{"formula": "Sr2InRuO6", "sg": "C2/m", "case": "(001) surface", "xc": "r2SCAN", "γ_surf [J m-2]": 1.53}
{"formula": "CuZr4O2", "sg": "No. 194", "xc": "r2SCAN", "density ρ [g/cm3]": 6.95, "formation energy with respect to competing phases [meV atom⁻¹]": 216, "atomization energy per atom [eV/atom]": 6.15, "density of states at the Fermi energy [per eV per atom]": 0.45}